Calculated properties

A neutral aluminum vacancy (next to 4 N) in monoclinic Al5N4As (No. 8) (30-atom cell) was studied in mBEEF, where its density of states N(E) averaged over approximately E_F ± 0.4 eV equals 0.173 states/eV per atom.
A neutral palladium vacancy (next to 8 Pd and 4 Zr) in tetragonal LaZrPd6 (No. 123) (32-atom cell) was studied in GGA-PBEsol, where its density of states N(E) averaged over approximately E_F ± 0.4 eV equals 0.201 states/eV per atom.
trigonal Ti6Si2CF6 (No. 162) was studied in HSE06+D3(BJ), where its calculated bandgap equals 0.92 eV.
A neutral oxygen interstitial in orthorhombic CrPd3 (No. 69) (32-atom cell) was studied in HSE06 hybrid DFT, where its density of states N(E) averaged over approximately E_F ± 0.4 eV equals 0.593 states/eV per atom, its degree of spin polarisation around E_F equals -14.65 %, its M_tot per cell equals 1.646 μ_B and its maximum local spin moment equals 3.627 μ_B.